r2SCAN+U run on NaGdTiGeO6 (P2_1) finished: highest magnetic moment on any atom = 6.87 μB, net magnetization = 0.00 T, energy of the lowest non-ferromagnetic order relative to the ferromagnetic state = -1 meV per magnetic atom
scattering in proportion to the density of states in r2SCAN with spin-orbit coupling run on chalcopyrite CuGaTe2, temperature: 300, doping: 20 finished: Seebeck coefficient at room temperature and an electron concentration of 10²⁰ cm⁻³ with a scattering rate proportional to the density of states = -10 μV/K, thermoelectric power for 10²⁰ holes/cm³ at room temperature in the DOS scattering model = 46 μV/K
a test of r2SCAN+U's magnetic order (no splitting calculated) run on KCoPO4·H2O (Pc) finished: average altermagnetic spin splitting (HSE06) = 0.000 eV
DFT (r2SCAN) run on TcMnB (P6_222) finished: cell volume per atom = 10.7 Å³/atom
r2SCAN+rVV10 run on RhTe4 (P2_1/c) finished: crystal density = 7.67 g/cm³, cohesive energy E_c = 3.42 eV per atom, density of states at the Fermi level = 0.456 per eV per atom
DFT (r2SCAN) run on Ba5Sb3 (I4/mcm) finished: total magnetic moment per atom = 0.18 μ_B/atom
DFT (r2SCAN) run on LaOS (Cmce) finished: crystal density = 5.29 g/cm³, energy relative to the most stable decomposition products = -2 meV/atom, cohesive energy E_c = 6.14 eV per atom
DFT-PBEsol run on KVMoO6 (P21) finished: calculated E_g^dir = 2.31 eV